Calculated properties

Crystal; Symmetry; Case; Theory; Remark; Result
hexagonal cobalt; P63/mmc, no. 194; uniaxial tension along [0001] superimposed on a constant hydrostatic tensile stress of 2 GPa, other stress components relaxed, stress and strain relative to the hydrostatic state; PBEsol; "not checked against measurements; in PBEsol an instability sets in before the peak"; "ideal tensile strength (ITS, first local maximum in true stress) 38.9 GPa; ε_eng at peak tensile stress 25 %"
ceria (CeO2); Fm-3m; interstitial Co; r2SCAN with HSE06 band edges; "a lower state may be missing; less sure for a partly filled d or f shell; r2SCAN misplaces the host's 4f levels; a charge may not be stable; an unsure finite-size correction; the host's gap may be too narrow"; "E(5+/4+) - E_VBM 0.00 eV; E_CBM - E(5+/4+) 3.62 eV"
interstitial C near the interface of nitrided SiO2 on the polar faces of 4H-SiC; -; 5.6 Å into the amorphous SiO2 from interface 2, the C face, (000-1), of 4H-SiC against nitrided SiO2, bonded to 2 O + 1 Si at charge +2, bonded to 1 O + 2 Si at charge -2; r²SCAN; "one site in one model; includes a wider rearrangement of the stack; not converged with the cell's size; the same calculation in HSE06 missed its lab check"; effective electron correlation energy, U_eff, of the defect in charge state +1 -0.39 eV
ZnTe (F-43m) with In on 1.56% of the Zn sites (2.8×10²⁰ cm⁻³); -; periodic array of neutral dopants, at the undoped r2SCAN+rVV10 lattice, no spin-orbit coupling; LAK on r2SCAN geometries; not checked against measurements; "CB velocity ratio (doped/undoped, corrected for zone folding, at the EF expected for 1 e⁻ per dopant) 0.97; spectral weight of the unfolded conduction band at the level corresponding to one electron per dopant 92 %; In-projected weight of the conduction band at the EF expected for one electron per dopant 2.2 %; host CB weight on the substitution site before doping (at EF for one electron per dopant) 0.8 %"
initially bare Cu(111), then modified (added O: 4.6 per nm²); -; recoil ejection of Cu from the surface, kick along the outward normal to the Cu atom, which has 9 Cu-Cu and 1 Cu-O bonds to the surface and lies 1.10 Å below the highest atom, 0.66 nm² cell at 0 K; r²SCAN; this method missed its lab check on differences between elements' cohesive energies; rigid dissociation energy for loss of neutral Cu (no atoms relaxed) 5.19 eV
dissociation of adsorbed Ir(CH2CH)(C2H4)(acac) into adsorbed Ir(CH2CH)(C2H4) and adsorbed acetylacetonate on the (100) surface of Ir; -; acac: acetylacetonate; harmonic transition-state theory on RPBE//rev-vdW-DF2; "the saddle has no imaginary mode on a rigid slab; the barrier may be too low, as DFT didn't follow the whole path"; "lg(k_fwd/s⁻¹) at 200 °C 4.7; lg(k_fwd/s⁻¹) at 300 °C 6.1; lg(k_fwd/s⁻¹) at 400 °C 7.0; log10 of the site-normalized backward rate constant in s⁻¹ at unit coverages, 300 °C 0.6"
wurtzite beryllium oxide; P63mc, no. 186; B at the Be position neighboring B at the Be position, charge -2, atom: B with 2 O at 1.44 to 1.60 Å, 1 B at 1.53 Å and 1 Be at 2.09 Å, part of the defect; r²SCAN; leaves out electrons in basins with no nucleus; QTAIM atomic charge of B in the ground state 1.07 e
monoclinic zirconia; P21/c, no. 14; La at the Zr position neighboring an O-site vacancy, charge 0, spin 1/2, on the O site with 3 Zr at a mean 2.09 Å, about C1 symmetry, nucleus: Zr with 6 O at 2.07 to 2.17 Å, 3.6 Å from the atom with the most spin; r2SCAN on HSE06 geometries; not checked against measurements; e²qQ/h (⁹¹Zr) -55.9 MHz
H at the (114)[1-10] Σ9 STGB of bcc W; -; interstitial solute, N/A = 2.35 nm⁻²; LAK + Landauer transport; "the same calculation in r2SCAN missed its lab check on pure metals' clean boundaries; may not be converged"; "solute contribution to the specific grain boundary resistance -0.040 fΩ m²; specific resistance 1.50 fΩ m²; 1 − T̄ (T̄ = mean electron transmission probability) 53.5 %; Landauer–Büttiker conductance per unit area 0.3561 ×10¹⁵ S/m²"
the reaction CH3OH* → CH2OH* + H* on Rh(111) precovered with 11.9 O per nm²; -; 1.01 nm² cell; optB88-vdW//rev-vdW-DF2; "the same calculation in rev-vdW-DF2 missed its lab check on clean surfaces' barriers; the barrier may be too high, as the path starts above the reactants' lowest state; any barrier to entering the layer is left out"; transition-state energy referenced to the vapour-phase reactant 0.29 eV
a 3-atom Co cluster on bare RuAl(110); -; lowest form found, unreacted with the surface; r2SCAN+rVV10; "this method missed its lab check; the program warned about an electronic state; the slab's magnetism may be an artefact; the reference is hcp Co, though this method puts fcc lower"; energy per metal atom referenced to the bulk phase of the metal 0.74 eV
C; Fd-3m; Ge on C's site next to interstitial C, charge +1, spin 1/2, about C1 symmetry, nucleus: C with 4 C at 1.47 to 1.58 Å, 2.24 Å from the atom with the most spin, mean of 2 alike; DD-PBE0 on HSE06 geometries; -; "isotropic ¹³C hyperfine coupling constant 24.2 MHz; ¹³C anisotropic hyperfine parameter b (A∥ = a + 2b) 3.17 MHz; spin density integrated over the atom's Voronoi cell 0.022 electrons"
Hf0.25Zr0.75O2:La (12.5 cat%) in the monoclinic P21/c phase with compensating V_O on 3.12% of sites; -; stress-free, Zr21Hf7La4O62 SQS supercell, one configuration; HSE06; not checked against measurements; "min(apc, bpc, cpc) 5.221 Å; middle pseudocubic lattice parameter 5.249 Å; longest edge of the pseudocubic cell 5.372 Å"
cubic boron nitride; F-43m, no. 216; Si interstitial, q = +2, defect density 1×10²⁰ cm⁻³, without phonon-carrier scattering; PBEsol (partly with r2SCAN force constants) + T-matrix and Boltzmann transport; "the same calculation in r2SCAN missed its lab check on dopants that give free carriers; the defect's scattering is probably a little low; from a small supercell, whose images affect the defect strongly"; "lattice thermal conductivity κL at 300 K for a boundary mean free path of 20 nm 48.9 W m-1 K-1; lattice thermal conductivity κL at 300 K for a boundary mean free path of 100 nm 98.6 W m-1 K-1; lattice thermal conductivity κL at 300 K for a boundary mean free path of 1000 nm 143 W m-1 K-1"
amorphous Ga-Zn oxide (Ga:Zn = 2:1); -; "O atom (of a hydroxyl; neighbours Ga at 1.89 Å (which has 4 O), Zn at 2.09 Å (4 O), Zn at 2.45 Å (5 O); H at 0.990 Å; 0.99 Å from the defect) at interstitial H (charge -1; as a hydroxyl; nearest metals Ga at 2.2 Å, Ga at 2.2 Å, Zn at 2.4 Å, Ga at 2.9 Å and Ga at 3.1 Å)"; r2SCAN ΔSCF; "a learned potential made the glass; metals trap two of the electrons; without the cell's charged background, about 0.2 eV higher per unit of positive charge"; O 1s binding energy relative to the average for oxygen in the defect-free film 0.86 eV
surface-fluorinated monoclinic ZrO2(-111) (F coverage: 18.0 atoms/nm²); -; "reaction Zr* + 4 F* + 2 CH3SH(g) → Zr vacancy + ZrF2(SCH3)2(g) + 2 HF(g) at a top Zr atom (originally bonded to 6 F; already out on the surface, 6.4 Å from its lattice site), rebuilt surface geometry, in-plane cell area 1.33 nm²"; RPBE//r2SCAN+rVV10; "r2SCAN+rVV10 missed its lab check on which materials etch; the surface has many rebuilt forms, and lower ones may exist; the surface is metastable, as it has a lower form"; overall reaction energy, normalized per atom removed 2.93 eV
diamond-cubic Ge; Fd-3m; Ir on Ge's site, neutral, 1 unpaired electron, 1e20 defects/cm³; HSE06 (partly with r2SCAN force constants) + T-matrix and Boltzmann transport; "the same calculation in r2SCAN missed its lab check; leaves out scattering by the defect's spin or reorientation; from a small supercell, whose images affect the defect strongly"; "lattice thermal conductivity κL at 300 K for a boundary mean free path of 20 nm 6.42 W m-1 K-1; lattice thermal conductivity κL at 300 K for a boundary mean free path of 100 nm 11.3 W m-1 K-1; lattice thermal conductivity κL at 300 K for a boundary mean free path of 1000 nm 16.9 W m-1 K-1"
free-standing ZrO2 slab (parent phase: monoclinic P21/c, orientation: (-111), cation layers: 6); -; clean surfaces, 1 Ba substituting for Zr and 1 O vacancy per 44 Å² cell, dopants in the surface cation layer; r2SCAN+rVV10; not checked against measurements; "layer-resolved mean bond-vector change on doping, cation layer 1 from the dopant side 0.54 Å; layer-resolved mean bond-vector change on doping, cation layer 2 from the dopant side 0.08 Å; layer-resolved mean bond-vector change on doping, cation layer 3 from the dopant side 0.02 Å; layer-resolved mean bond-vector change on doping, cation layer 4 from the dopant side 0.00 Å; layer-resolved mean bond-vector change on doping, cation layer 5 from the dopant side 0.00 Å; layer-resolved mean bond-vector change on doping, cation layer 6 from the dopant side 0.01 Å"
V; Im-3m; Cl migration by the interstitial mechanism; r2SCAN + harmonic transition-state theory; "not checked against measurements; run without spin, though r2SCAN would give the crystal moments"; "common logarithm of the diffusion constant in m² s⁻¹ at 100 °C -16.2; common logarithm of the diffusion constant in m² s⁻¹ at 400 °C -12.0; common logarithm of the diffusion constant in m² s⁻¹ at 800 °C -10.0; effective activation energy of diffusivity, −kB d(ln D)/d(1/T), at 400 °C 0.69 eV; log₁₀[D₀/(m² s⁻¹)] at 400 °C -6.8"
BAs (F-43m) with Zn on 6.25% of the B sites (2.3×10²¹ cm⁻³); -; periodic array of neutral dopants, at the undoped r2SCAN lattice, no spin-orbit coupling; LAK on r2SCAN geometries; not checked against measurements; calculated undoped host band gap 1.719 eV
low-cristobalite SiO2 (101) facet terminated by single silanols at 4.9/nm²; -; "O atom (in C10H10O3Sc; bonded to C and O; accepting an H bond from O; one of 2 alike) of the adsorbed product of the step O-Sc(C5H5)2* + O3 → O-Sc(C5H5)(C5H5O3)* (earlier: ScCp3 binds at O-H and loses Cp as CpH), surface coverage 0.61 nm⁻²"; r2SCAN+rVV10; the product may have lower forms; "interatomic distance between bonded O and C atoms 1.47 Å; internuclear distance of the oxygen-oxygen bond 1.47 Å; H-to-acceptor distance in the hydrogen bond received from oxygen 1.81 Å; vertical position with respect to the top non-H surface atom prior to adsorption 1.7 Å"
gaseous Zn(NHMe)2; -; name: bis(methylamido)zinc; binary-encounter-Bethe (BEB) theory on G0W0 levels//ωB97X-D3(BJ); not checked against measurements; "electron-impact ionisation rate coefficient for Maxwellian electrons at kT = 2 eV 6.1e-16 m³/s; electron-impact ionisation rate coefficient for Maxwellian electrons at kT = 3 eV 3.9e-15 m³/s; electron-impact ionisation rate coefficient for Maxwellian electrons at kT = 5 eV 2.1e-14 m³/s; electron-impact ionisation rate coefficient for Maxwellian electrons at kT = 10 eV 1e-13 m³/s"
amorphous In-Zn oxide (In:Zn = 1:3); -; Zn atom (bonded to 4 O at 1.95 to 2.01 Å) (the lower in coupling of 2 such), defect-free, quenched sample 5; LAK on r2SCAN geometries; "such values missed their lab check; a learned potential made the glass"; ⁶⁷Zn NMR quadrupolar coupling parameter C_Q 13.1 MHz
metathesis reaction TaHF4 + SiH4 → TaH2F3 + SiH3F in the gas phase; -; -; PW6B95-D3(BJ)//ωB97X-D3(BJ); not checked against measurements; enthalpic barrier at 298 K from infinitely separated reactants along the singlet reaction path 75.0 kJ/mol